Calculated properties

SevenNet-0 (machine-learned potential) run on LiLa2AuO2Te2 (space group P-4m2, no. 115) finished: elastic constant C11 = 98.57 GPa, elastic constant C12 = 48.52 GPa, elastic constant C13 = 42.24 GPa, elastic constant C33 = 69.77 GPa, elastic constant C44 = -0.90 GPa